Computed values

HSE06 on r2SCAN geometries predicts that a Ga atom (bonded to 4 O at 1.79 to 1.89 Å) (the lower in coupling of 2 such) in amorphous Ga<sub>2</sub>O<sub>3</sub> (a-Ga<sub>2</sub>O<sub>3</sub>) (defect-free, quenched sample 6) (remark: such values missed their lab check; a learned potential made the glass) has a NQCC C_Q for Ga-71 of -19.7 MHz.